Simulation summary

Formula; Symmetry; Case; Method; Result
CoPtPdNi; No. 65; -; EAM (force field); volume 12.9 Å³ per atom
GeSi2; P3m1; +1% uniaxial strain along [0001]; DFT-r2SCAN; volume 21.1 Å³ per atom
ordered Hf₀.₅Ti₀.₅Si; No. 26; -; LDA (VWN); density of states within about 0.2 eV of the Fermi level 0.280 states/eV per atom
ZrVWC₂; No. 160; +1.2% biaxial strain in the (0001) plane; PET-OMat-S (machine-learned potential); volume 12.5 Å³ per atom